Formula & Functional & Result \\
\hline
gas-phase abstraction reaction of H atoms with NbI5 to give NbI4 and HI & ωB97X-D3(BJ) & Nb-I distance (reacting bond in the first reactant) 2.60 Å; Nb-I Mayer bond order (reacting bond in the first reactant) 1.27; Hirshfeld charge on the Nb in the first reactant 0.46 e \\
gaseous NbI2 & PBE0-D3(BJ) & Nb-I distance (centre to ligand) 2.644 Å; intrinsic atomic orbital charge on the central Nb 0.65 e; Bader charge on the central Nb 1.07 e \\